We ran r²SCAN on non-crystalline Se₀.₅₂Ge₀.₄Si₀.₀₈ (remark: a learned potential made the glass) and found that its static dielectric constant is 15.753.
When non-crystalline silicon-nitrogen (61 at.% Si and 39 at.% N, 2.563 g/cc) is calculated with r²SCAN (remark: a learned potential made the glass), the static dielectric constant is 11.825.
When non-crystalline Hf₀.₆₇Al₀.₂₂Ti₀.₁₁Ox is calculated with r²SCAN (remark: a learned potential made the glass), the static dielectric constant is 17.985.
We ran r²SCAN on non-crystalline gallium indium tin oxide (In/(Ga+In+Sn) = 0.37, Sn/(Ga+In+Sn) = 0.25) (remark: a learned potential made the glass) and found that its static dielectric constant is 13.928.